At the r2SCAN+rVV10 and r2SCAN level, Ag2GeSSe2 (No. 36) (remark: signs depend on the cell's orientation) shows a piezoelectric constant d15 of -14.2 pC/N, a piezoelectric constant d24 of -9.7 pC/N, a piezoelectric constant d31 of -1.6 pC/N, a piezoelectric constant d32 of -2.5 pC/N and a piezoelectric constant d33 of 1.0 pC/N.
According to r2SCAN meta-GGA, La4O4SSe2 (No. 38) (remark: signs depend on the cell's orientation) has a piezoelectric constant d15 of 73.6 pC/N, a piezoelectric constant d24 of -1.1 pC/N, a piezoelectric constant d31 of 1.6 pC/N, a piezoelectric constant d32 of -1.0 pC/N and a piezoelectric constant d33 of 0.4 pC/N.
At the r2SCAN meta-GGA level, MgO3Zn2 (No. 9) (remark: signs depend on the cell's orientation) shows a piezoelectric constant d11 of 4.6 pC/N, a piezoelectric constant d12 of -4.6 pC/N, a piezoelectric constant d13 of 0.0 pC/N, a piezoelectric constant d15 of 6.2 pC/N, a piezoelectric constant d24 of 6.6 pC/N and a piezoelectric constant d26 of -9.0 pC/N.
According to r2SCAN+U and HSE06, O7WY3 (No. 20) (remark: signs depend on the cell's orientation) has a piezoelectric constant d14 of -0.8 pC/N, a piezoelectric constant d25 of 0.2 pC/N and a piezoelectric constant d36 of 0.2 pC/N.
According to r2SCAN+rVV10 and r2SCAN, AgZn2GaTe4 (I-42m) (remark: signs depend on the cell's orientation) has a piezoelectric constant d14 of 0.6 pC/N and a piezoelectric constant d36 of 2.5 pC/N.
At the r2SCAN+U and HSE06 level, MoO6SrV (No. 1) (remark: signs depend on the cell's orientation) shows a piezoelectric constant d21 of 3.3 pC/N, a piezoelectric constant d22 of -1.0 pC/N, a piezoelectric constant d23 of -3.4 pC/N, a piezoelectric constant d24 of 12.5 pC/N, a piezoelectric constant d25 of 8.9 pC/N and a piezoelectric constant d26 of -6.9 pC/N.
At the r2SCAN and PBEsol+U level, stannite CoCu2S4Sn (remark: signs depend on the cell's orientation) shows a piezoelectric constant d14 of -1.1 pC/N and a piezoelectric constant d36 of 0.3 pC/N.
According to r2SCAN meta-GGA, low-cristobalite GaO4P (remark: signs depend on the cell's orientation) has a piezoelectric constant d14 of -7.1 pC/N, a piezoelectric constant d25 of -7.3 pC/N and a piezoelectric constant d36 of -3.2 pC/N.
According to r2SCAN meta-GGA, BaGaNdO4 (No. 19) (remark: signs depend on the cell's orientation) has a piezoelectric constant d14 of 0.2 pC/N, a piezoelectric constant d25 of -0.3 pC/N and a piezoelectric constant d36 of 3.1 pC/N.
According to r2SCAN+rVV10 and r2SCAN, WMoTeSe3 (P-6m2) (remark: signs depend on the cell's orientation) has a piezoelectric constant d22 of 0.9 pC/N.
According to r2SCAN+U and PBEsol+U, Bi12MnO20 (No. 5) (remark: signs depend on the cell's orientation) has a piezoelectric constant d14 of -8.7 pC/N, a piezoelectric constant d16 of -38.7 pC/N, a piezoelectric constant d21 of -24.3 pC/N, a piezoelectric constant d22 of -9.8 pC/N, a piezoelectric constant d23 of 23.7 pC/N and a piezoelectric constant d25 of 3.3 pC/N.
At the r2SCAN meta-GGA level, AsB3O6 (No. 5) (remark: signs depend on the cell's orientation) shows a piezoelectric constant d34 of -40.5 pC/N and a piezoelectric constant d36 of 0.7 pC/N.